Crystal; System; Theory; Remark; Result
cyclo[CH2CH2CH2CH2CH2CH2CHCH]* + * → cyclo[CH2CH2CH2CHCH2CH2CHCH]* + H* over Rh(100); -; r²SCAN+rVV10//rev-vdW-DF2; the same calculation in rev-vdW-DF2 missed its lab check; "activation barrier from the adsorbed reactant 0.60 eV; energy of the transition state relative to the gas-phase reactant -1.66 eV"
the reaction Ir(MeCp)(chd)* → Ir(MeCp)* + chd* on Ir(111) precovered with 5.6 CO per nm²; 1.61 nm² cell, chd: 1,3-cyclohexadiene; RPBE//rev-vdW-DF2; "includes a transfer of charge that depends on the cell, and is probably overstated; DFT didn't follow the whole path; the reactant is unbound in this method, so this means little"; activation barrier from the adsorbed reactant 1.90 eV